DFT results

We ran HSE06 on r2SCAN geometries on an O atom (bonded to 1 In, 1 Ga and 1 Zn; 2.37 Å from the defect) at interstitial H (charge -1; as a hydroxyl; nearest metals Zn at 2.5 Å, In at 2.7 Å, In at 2.7 Å, Zn at 3.1 Å and In at 3.3 Å) in amorphous InGaZnO₄ with a low mass density of 5.24 g cm⁻³ (remark: such values missed their lab check; a learned potential made the glass; it may ionize in a larger cell; metals trap two of the electrons, and in HSE06 such forms are almost never as stable as charge +1; includes a lasting rearrangement of the glass) and found that its electric quadrupole coupling constant C_Q of the O-17 nucleus is 4.89 MHz.